Relaxed structures from a DFT study of MoF5 adsorbed on Si-terminated Mo3Si(110) precovered with 17.7 Mo per nm²

They can include metastable forms and reference structures, such as a clean host or a free molecule. Learned potentials proposed many of the starting structures, and made any amorphous part.

A slab (F5Mo73Si24), relaxed in rev-vdW-DF2 with the first 32 atoms held:
102
Lattice="11.9807 0 0 -3.9936 11.2955 0 0 0 25" pbc="T T F"
Si 5.99 0 6
Si 9.984 1.412 6
Si 1.997 2.824 6
Si 5.99 4.236 6
Si -1.997 5.648 6
Si 1.997 7.06 6
Si 5.99 8.472 6
Si -1.997 9.884 6
Mo 0.499 0.706 6.865
Mo 3.494 0.706 6.865
Mo -0.499 3.53 6.865
Mo 8.486 3.53 6.865
Mo 4.493 6.354 6.865
Mo 7.488 6.354 6.865
Mo 0.499 9.178 6.865
Mo 3.494 9.178 6.865
Mo 7.987 0.706 7.729
Mo 5.99 2.118 7.729
Mo 3.994 3.53 7.729
Mo 1.997 4.942 7.729
Mo 0 6.354 7.729
Mo -1.997 7.766 7.729
Mo 7.987 9.178 7.729
Mo 5.99 10.589 7.729
Mo 1.498 2.118 8.594
Mo 10.483 2.118 8.594
Mo 6.489 4.942 8.594
Mo 9.485 4.942 8.594
Mo 2.496 7.766 8.594
Mo 5.491 7.766 8.594
Mo -1.498 10.589 8.594
Mo 1.498 10.589 8.594
Si 0.008 0.011 9.43
Si 3.984 1.401 9.426
Si 7.995 2.835 9.43
Si -0.006 4.227 9.439
Si 4.002 5.656 9.429
Si 7.98 7.047 9.426
Si 0.005 8.483 9.429
Si 3.99 9.879 9.436
Mo 6.507 0.735 10.32
Mo 9.468 0.683 10.333
Mo 5.467 3.495 10.324
Mo 2.522 3.558 10.322
Mo 1.482 6.332 10.327
Mo -1.48 6.387 10.321
Mo -2.521 9.143 10.324
Mo 6.511 9.204 10.32
Mo 1.999 0.702 11.181
Mo 0 2.116 11.188
Mo 9.981 3.529 11.188
Mo 7.982 4.942 11.181
Mo 5.994 6.357 11.177
Mo 4.001 7.776 11.168
Mo 2.004 9.188 11.168
Mo 0.002 10.593 11.176
Mo 4.46 2.066 12.046
Mo 7.508 2.141 12.049
Mo 0.475 4.908 12.049
Mo 3.527 4.999 12.049
Mo 8.449 7.717 12.046
Mo -0.457 7.815 12.049
Mo 7.503 10.617 12.049
Mo 4.474 10.563 12.064
Si 10.004 1.441 12.909
Si 1.997 2.814 12.853
Si 5.977 4.264 12.851
Si 9.974 5.645 12.853
Si 2.016 7.087 12.855
Si 5.946 8.457 12.896
Si -1.967 9.881 12.85
Si 1.998 11.249 12.895
Mo 0.556 0.748 13.848
Mo 8.505 3.597 13.848
Mo 3.47 0.637 13.912
Mo -0.529 3.487 13.896
Mo 7.431 6.309 13.913
Mo 4.509 6.425 13.946
Mo 3.456 9.124 13.922
Mo 0.559 9.215 13.945
Mo 5.947 2.13 14.442
Mo 8.014 9.142 14.443
Mo 3.973 3.53 14.461
Mo 2 4.942 14.466
Mo -0.002 6.356 14.466
Mo -1.989 7.746 14.461
Mo 7.978 0.785 14.562
Mo 6.068 10.607 14.561
Mo 1.576 2.264 15.356
Mo 6.332 4.765 15.362
Mo 9.6 5.058 15.357
Mo -1.611 10.381 15.363
Mo 10.347 1.928 15.474
Mo 2.245 7.41 15.494
Mo 5.706 8.025 15.505
Mo 1.666 10.878 15.504
Mo 3.935 9.808 16.212
F 10.628 0.136 16.52
F 8.562 1.588 16.521
F 2.28 7.459 17.382
F 5.184 8.476 17.431
F 2.264 10.537 17.431

A slab (F5Mo73Si24, net moment 0.6 μB), relaxed in rev-vdW-DF2 with the first 32 atoms held:
102
Lattice="11.9807 0 0 -3.9936 11.2955 0 0 0 25" pbc="T T F"
Si 5.99 0 6
Si 9.984 1.412 6
Si 1.997 2.824 6
Si 5.99 4.236 6
Si -1.997 5.648 6
Si 1.997 7.06 6
Si 5.99 8.472 6
Si -1.997 9.884 6
Mo 0.499 0.706 6.865
Mo 3.494 0.706 6.865
Mo -0.499 3.53 6.865
Mo 8.486 3.53 6.865
Mo 4.493 6.354 6.865
Mo 7.488 6.354 6.865
Mo 0.499 9.178 6.865
Mo 3.494 9.178 6.865
Mo 7.987 0.706 7.729
Mo 5.99 2.118 7.729
Mo 3.994 3.53 7.729
Mo 1.997 4.942 7.729
Mo 0 6.354 7.729
Mo -1.997 7.766 7.729
Mo 7.987 9.178 7.729
Mo 5.99 10.589 7.729
Mo 1.498 2.118 8.594
Mo 10.483 2.118 8.594
Mo 6.489 4.942 8.594
Mo 9.485 4.942 8.594
Mo 2.496 7.766 8.594
Mo 5.491 7.766 8.594
Mo -1.498 10.589 8.594
Mo 1.498 10.589 8.594
Si 0.009 0.006 9.431
Si 3.985 1.406 9.424
Si 7.998 2.839 9.427
Si -0.01 4.226 9.428
Si 4.001 5.66 9.436
Si 7.981 7.05 9.444
Si 0.005 8.479 9.43
Si 3.988 9.865 9.427
Mo 6.515 0.729 10.31
Mo 9.469 0.67 10.316
Mo 5.476 3.509 10.326
Mo 2.515 3.567 10.32
Mo 1.474 6.324 10.325
Mo -1.476 6.382 10.332
Mo -2.511 9.145 10.335
Mo 6.512 9.205 10.325
Mo 1.998 0.708 11.17
Mo -0.002 2.118 11.174
Mo 9.983 3.531 11.183
Mo 7.987 4.935 11.198
Mo 5.99 6.35 11.195
Mo 3.995 7.757 11.189
Mo 1.996 9.169 11.173
Mo 0 10.595 11.168
Mo 4.465 2.093 12.037
Mo 7.517 2.139 12.027
Mo 0.459 4.904 12.045
Mo 4.47 10.538 12.033
Mo 3.521 4.969 12.069
Mo 8.451 7.723 12.07
Mo -0.468 7.823 12.064
Mo 7.535 10.634 12.059
Si 1.968 11.254 12.837
Si 10.014 1.408 12.852
Si 1.985 2.794 12.856
Si 6 4.26 12.904
Si 9.967 5.64 12.884
Si 1.993 7.084 12.858
Si 5.992 8.466 12.862
Si -1.984 9.902 12.858
Mo 3.447 0.672 13.877
Mo 0.551 0.756 13.941
Mo -0.543 3.48 13.9
Mo 8.5 3.536 13.873
Mo 4.52 6.419 13.9
Mo 3.445 9.135 13.904
Mo 7.437 6.306 13.95
Mo 0.506 9.261 13.953
Mo 8.019 0.662 14.444
Mo 5.991 2.05 14.449
Mo 1.964 4.932 14.442
Mo -0.006 6.382 14.473
Mo -1.995 7.768 14.489
Mo 8.028 9.203 14.491
Mo 6.003 10.568 14.458
Mo 3.997 3.53 14.567
Mo 10.356 1.953 15.368
Mo 1.65 2.46 15.431
Mo 6.499 4.568 15.444
Mo 9.491 5.079 15.379
Mo 2.368 7.582 15.363
Mo 5.588 7.974 15.358
Mo -1.629 10.442 15.438
Mo 1.761 10.887 15.422
F 4.744 3.845 16.627
Mo 4.022 1.638 16.738
F 5.399 0.039 17.312
F -1.146 11.202 17.25
F 2.201 2.537 17.363
F 4.432 2.023 18.554

A slab (F5Mo73Si24), relaxed in rev-vdW-DF2 with the first 32 atoms held:
102
Lattice="11.9807 0 0 -3.9936 11.2955 0 0 0 25" pbc="T T F"
Si 5.99 0 6
Si 9.984 1.412 6
Si 1.997 2.824 6
Si 5.99 4.236 6
Si -1.997 5.648 6
Si 1.997 7.06 6
Si 5.99 8.472 6
Si -1.997 9.884 6
Mo 0.499 0.706 6.865
Mo 3.494 0.706 6.865
Mo -0.499 3.53 6.865
Mo 8.486 3.53 6.865
Mo 4.493 6.354 6.865
Mo 7.488 6.354 6.865
Mo 0.499 9.178 6.865
Mo 3.494 9.178 6.865
Mo 7.987 0.706 7.729
Mo 5.99 2.118 7.729
Mo 3.994 3.53 7.729
Mo 1.997 4.942 7.729
Mo 0 6.354 7.729
Mo -1.997 7.766 7.729
Mo 7.987 9.178 7.729
Mo 5.99 10.589 7.729
Mo 1.498 2.118 8.594
Mo 10.483 2.118 8.594
Mo 6.489 4.942 8.594
Mo 9.485 4.942 8.594
Mo 2.496 7.766 8.594
Mo 5.491 7.766 8.594
Mo -1.498 10.589 8.594
Mo 1.498 10.589 8.594
Si 0.003 0.011 9.427
Si 3.991 1.398 9.426
Si 7.995 2.83 9.429
Si -0.008 4.225 9.438
Si 4.005 5.657 9.425
Si 7.975 7.053 9.427
Si 0.004 8.484 9.426
Si 3.992 9.883 9.429
Mo 6.512 0.732 10.333
Mo 9.469 0.684 10.341
Mo 5.476 3.499 10.328
Mo 2.523 3.552 10.312
Mo 1.477 6.326 10.327
Mo -1.49 6.385 10.314
Mo -2.523 9.153 10.328
Mo 6.503 9.207 10.334
Mo 1.999 0.702 11.178
Mo 0.001 2.111 11.186
Mo 9.975 3.53 11.185
Mo 7.98 4.943 11.183
Mo 5.993 6.368 11.187
Mo 4.001 7.776 11.16
Mo 2.006 9.188 11.162
Mo 0.005 10.593 11.185
Mo 4.47 2.076 12.04
Mo 0.467 4.894 12.047
Mo 3.52 4.981 12.03
Mo 8.452 7.732 12.044
Mo -0.475 7.799 12.027
Mo 7.534 10.624 12.045
Mo 7.508 2.166 12.057
Mo 4.467 10.552 12.073
Si 1.985 2.806 12.849
Si 2.005 7.072 12.838
Si 9.997 1.448 12.881
Si 6.001 4.248 12.882
Si 9.978 5.626 12.852
Si 5.967 8.472 12.914
Si -1.981 9.899 12.89
Si 1.998 11.262 12.895
Mo 0.525 0.724 13.926
Mo 3.453 0.665 13.887
Mo -0.544 3.458 13.934
Mo 8.498 3.567 13.929
Mo 7.464 6.283 13.884
Mo 4.492 6.43 13.873
Mo 3.425 9.078 13.88
Mo 0.563 9.2 13.878
Mo 1.993 4.944 14.446
Mo 0.008 6.356 14.448
Mo 7.96 0.717 14.517
Mo 5.955 2.094 14.483
Mo 4.009 3.56 14.457
Mo -1.985 7.778 14.461
Mo 7.988 9.137 14.489
Mo 6.017 10.623 14.543
Mo 1.636 2.325 15.347
Mo 6.205 4.948 15.426
Mo 9.625 5.154 15.352
Mo -1.41 10.35 15.445
Mo 10.316 1.93 15.485
Mo 2.26 7.49 15.477
Mo 5.679 7.888 15.547
Mo 1.426 10.832 15.485
Mo 4.231 9.869 16.271
F 5.993 6.367 16.984
F -0.018 10.613 17.018
F 10.521 2.276 17.333
F 2.328 7.638 17.355
F 4.139 10.149 18.129

A slab (F5Mo73Si24), relaxed in rev-vdW-DF2 with the first 32 atoms held:
102
Lattice="11.9807 0 0 -3.9936 11.2955 0 0 0 25" pbc="T T F"
Si 5.99 0 6
Si 9.984 1.412 6
Si 1.997 2.824 6
Si 5.99 4.236 6
Si -1.997 5.648 6
Si 1.997 7.06 6
Si 5.99 8.472 6
Si -1.997 9.884 6
Mo 0.499 0.706 6.865
Mo 3.494 0.706 6.865
Mo -0.499 3.53 6.865
Mo 8.486 3.53 6.865
Mo 4.493 6.354 6.865
Mo 7.488 6.354 6.865
Mo 0.499 9.178 6.865
Mo 3.494 9.178 6.865
Mo 7.987 0.706 7.729
Mo 5.99 2.118 7.729
Mo 3.994 3.53 7.729
Mo 1.997 4.942 7.729
Mo 0 6.354 7.729
Mo -1.997 7.766 7.729
Mo 7.987 9.178 7.729
Mo 5.99 10.589 7.729
Mo 1.498 2.118 8.594
Mo 10.483 2.118 8.594
Mo 6.489 4.942 8.594
Mo 9.485 4.942 8.594
Mo 2.496 7.766 8.594
Mo 5.491 7.766 8.594
Mo -1.498 10.589 8.594
Mo 1.498 10.589 8.594
Si 0.012 0.01 9.429
Si 3.985 1.401 9.441
Si 7.991 2.836 9.429
Si -0.01 4.226 9.427
Si 4.002 5.66 9.433
Si 7.982 7.051 9.434
Si 0.004 8.482 9.435
Si 3.98 9.868 9.426
Mo 6.51 0.732 10.32
Mo 9.458 0.678 10.309
Mo 5.466 3.503 10.329
Mo 2.507 3.563 10.322
Mo 1.476 6.326 10.326
Mo -1.476 6.386 10.33
Mo -2.515 9.146 10.327
Mo 6.508 9.207 10.32
Mo 1.988 0.697 11.194
Mo -0.001 2.117 11.18
Mo 9.985 3.535 11.175
Mo 7.987 4.949 11.171
Mo 5.993 6.364 11.178
Mo 3.994 7.773 11.184
Mo 1.985 9.171 11.185
Mo -0.009 10.585 11.193
Mo 7.513 2.169 12.046
Mo 0.474 4.898 12.043
Mo 3.529 4.978 12.049
Mo 4.468 10.558 12.03
Mo 7.518 10.617 12.044
Mo 4.46 2.072 12.054
Mo 8.464 7.731 12.07
Mo -0.48 7.801 12.079
Si 9.984 1.443 12.843
Si 6.006 4.245 12.847
Si 1.992 2.802 12.867
Si 9.955 5.635 12.88
Si 2.026 7.064 12.873
Si 5.987 8.427 12.885
Si -1.996 9.862 12.891
Si 1.978 11.292 12.851
Mo 3.456 0.636 13.931
Mo 0.524 0.724 13.902
Mo -0.528 3.473 13.888
Mo 8.508 3.572 13.921
Mo 7.461 6.266 13.912
Mo 4.558 6.367 13.922
Mo 3.471 9.147 13.875
Mo 0.551 9.219 13.922
Mo 5.919 10.648 14.425
Mo 7.944 0.722 14.459
Mo 5.977 2.153 14.474
Mo 3.988 3.53 14.476
Mo 2 4.945 14.478
Mo 0.013 6.327 14.452
Mo 7.91 9.193 14.479
Mo -2.009 7.749 14.596
Mo 10.353 1.943 15.366
Mo 1.592 2.279 15.366
Mo 6.323 4.75 15.44
Mo 2.499 7.61 15.384
Mo 5.482 8.104 15.435
Mo -1.752 10.447 15.387
Mo 1.662 10.752 15.363
Mo 9.772 5.099 15.47
F 7.242 8.611 16.603
Mo 8.305 6.774 16.735
F -2.098 8.177 16.723
F 6.737 5.386 17.292
F 9.383 5.131 17.458
F 8.212 7.217 18.591

A slab (F5Mo73Si24), relaxed in rev-vdW-DF2 with the first 32 atoms held:
102
Lattice="11.9807 0 0 -3.9936 11.2955 0 0 0 25" pbc="T T F"
Si 5.99 0 6
Si 9.984 1.412 6
Si 1.997 2.824 6
Si 5.99 4.236 6
Si -1.997 5.648 6
Si 1.997 7.06 6
Si 5.99 8.472 6
Si -1.997 9.884 6
Mo 0.499 0.706 6.865
Mo 3.494 0.706 6.865
Mo -0.499 3.53 6.865
Mo 8.486 3.53 6.865
Mo 4.493 6.354 6.865
Mo 7.488 6.354 6.865
Mo 0.499 9.178 6.865
Mo 3.494 9.178 6.865
Mo 7.987 0.706 7.729
Mo 5.99 2.118 7.729
Mo 3.994 3.53 7.729
Mo 1.997 4.942 7.729
Mo 0 6.354 7.729
Mo -1.997 7.766 7.729
Mo 7.987 9.178 7.729
Mo 5.99 10.589 7.729
Mo 1.498 2.118 8.594
Mo 10.483 2.118 8.594
Mo 6.489 4.942 8.594
Mo 9.485 4.942 8.594
Mo 2.496 7.766 8.594
Mo 5.491 7.766 8.594
Mo -1.498 10.589 8.594
Mo 1.498 10.589 8.594
Si 0.006 0.01 9.432
Si 3.987 1.404 9.425
Si 7.999 2.836 9.431
Si -0.01 4.223 9.429
Si 4.003 5.663 9.434
Si 7.977 7.05 9.444
Si 0.009 8.483 9.431
Si 3.988 9.871 9.429
Mo 6.516 0.733 10.318
Mo 9.463 0.674 10.324
Mo 5.477 3.509 10.318
Mo 2.515 3.569 10.318
Mo 1.477 6.323 10.324
Mo -1.478 6.378 10.322
Mo -2.518 9.147 10.331
Mo 6.506 9.211 10.328
Mo 2.001 0.705 11.167
Mo 0.001 2.118 11.185
Mo 9.985 3.528 11.187
Mo 7.983 4.933 11.197
Mo 5.989 6.35 11.198
Mo 3.992 7.766 11.188
Mo 2.004 9.182 11.184
Mo 0.003 10.594 11.172
Mo 4.47 2.097 12.031
Mo 0.46 4.9 12.046
Mo -0.476 7.805 12.043
Mo 7.508 2.147 12.051
Mo 3.524 4.974 12.06
Mo 8.453 7.728 12.058
Mo 4.46 10.547 12.054
Mo 7.525 10.634 12.056
Si 10.001 1.417 12.864
Si 1.991 2.805 12.86
Si 5.994 4.238 12.896
Si 9.97 5.637 12.867
Si 2.004 7.067 12.86
Si 5.984 8.468 12.864
Si -1.992 9.908 12.865
Si 1.966 11.288 12.883
Mo 0.555 0.748 13.936
Mo 3.45 0.673 13.851
Mo -0.522 3.474 13.923
Mo 8.523 3.554 13.899
Mo 7.446 6.295 13.935
Mo 4.524 6.418 13.904
Mo 3.45 9.14 13.925
Mo 0.526 9.216 13.889
Mo 8.003 0.63 14.465
Mo 6.029 2.075 14.498
Mo 3.97 3.56 14.522
Mo 1.94 4.929 14.456
Mo -0.007 6.352 14.466
Mo -1.985 7.793 14.478
Mo 8.014 9.178 14.483
Mo 6.014 10.589 14.471
Mo 10.379 1.93 15.377
Mo 1.692 2.315 15.439
Mo 6.399 4.69 15.415
Mo 9.593 5.104 15.361
Mo 2.354 7.618 15.371
Mo 5.593 7.979 15.366
Mo -1.485 10.371 15.418
Mo 1.511 10.796 15.454
Mo 4.173 1.672 16.635
F 6.225 2.218 16.624
F 4.409 3.815 16.626
F -0.042 10.832 17.066
F 2.152 1.535 17.278
F 4.471 1.825 18.51
